{"compound": "In₂Te₅(I)", "space_group": "#9", "system": "Cl at an interstitial site", "method": "the study of a defect (r²SCAN+rVV10, against HSE06's band edges)", "E_f(defect) at EF = (EV + EC)/2 for the most favorable chemical potentials [eV]": 1.22, "energy to form the interstitial from its elemental reservoir at a mid-gap Fermi level [eV]": -0.37}
{"compound": "SnGeTe₂", "space_group": "#6", "system": "H at an interstitial site", "method": "the study of a defect (r²SCAN+rVV10, against HSE06's band edges)", "E_f(defect) at EF = (EV + EC)/2 for the most favorable chemical potentials [eV]": 1.36}
{"compound": "HgMgSi₂As₄", "space_group": "#82", "system": "S at an interstitial site", "method": "the study of a defect (r²SCAN, against HSE06's band edges)", "E_f(defect) at EF = (EV + EC)/2 for the most favorable chemical potentials [eV]": 2.84, "energy to form the interstitial from its elemental reservoir at a mid-gap Fermi level [eV]": 0.83}
{"compound": "cinnabar-type HgSe", "system": "As at the Se position", "method": "the study of a defect (r²SCAN+rVV10, against HSE06's band edges)", "E_f(defect) at EF = (EV + EC)/2 for the most favorable chemical potentials [eV]": 0.57}
{"compound": "Cd₅SeS₄", "space_group": "#160", "system": "N at the Se position", "method": "the study of a defect (r²SCAN+rVV10, against HSE06's band edges, with one trapped carrier's self-interaction removed)", "E_f(defect) at EF = (EV + EC)/2 for the most favorable chemical potentials [eV]": 2.71}
{"compound": "trigonal Te", "space_group": "P3121", "system": "interstitial Cu", "method": "the study of a defect (r²SCAN+rVV10, against HSE06's band edges)", "E_f(defect) at EF = (EV + EC)/2 for the most favorable chemical potentials [eV]": 0.85, "energy to form the interstitial from its elemental reservoir at a mid-gap Fermi level [eV]": 0.71}
{"compound": "Sr2La2O5", "space_group": "Cmce", "system": "interstitial Ni", "method": "the study of a defect (r²SCAN, against HSE06's band edges)", "E_f(defect) at EF = (EV + EC)/2 for the most favorable chemical potentials [eV]": 2.56, "energy to form the interstitial from its elemental reservoir at a mid-gap Fermi level [eV]": 2.56}
{"compound": "perovskite GaYO₃", "system": "Au at an interstitial site", "method": "the study of a defect (r²SCAN, against HSE06's band edges)", "E_f(defect) at EF = (EV + EC)/2 for the most favorable chemical potentials [eV]": 6.99, "energy to form the interstitial from its elemental reservoir at a mid-gap Fermi level [eV]": 6.99}
{"compound": "In₂BaSe₄", "space_group": "#70", "system": "As at the Se position", "method": "the study of a defect (r²SCAN+rVV10, against HSE06's band edges)", "E_f(defect) at EF = (EV + EC)/2 for the most favorable chemical potentials [eV]": 1.20}
{"compound": "HfGeO4", "space_group": "I41/a", "system": "In on Ge's site", "method": "the study of a defect (r²SCAN, against HSE06's band edges, with one trapped carrier's self-interaction removed)", "E_f(defect) at EF = (EV + EC)/2 for the most favorable chemical potentials [eV]": 0.58}
{"compound": "CuNaS₂", "space_group": "#58", "system": "P at the S position", "method": "the study of a defect (r²SCAN+rVV10, against HSE06's band edges)", "E_f(defect) at EF = (EV + EC)/2 for the most favorable chemical potentials [eV]": 3.30}
{"compound": "γ-Mg₂GeO₄", "system": "Fe at an interstitial site", "method": "the study of a defect (r²SCAN, against HSE06's band edges)", "E_f(defect) at EF = (EV + EC)/2 for the most favorable chemical potentials [eV]": 3.68, "energy to form the interstitial from its elemental reservoir at a mid-gap Fermi level [eV]": 3.66}